First-principles data

formula, system, functional, remark, binding energy per atom against isolated adatoms (positive if bound) [eV], energy to detach one atom as an isolated adatom [eV]
W_n (n = 2) on an α-cristobalite SiO2(101) slab carrying 4.9 surface Si-CH3 units per nm², "lowest-energy structure found, unreacted with the surface", r2SCAN+rVV10, this method missed its lab check; rests on an intact structure that is metastable against reacting with the surface, 1.91, 3.83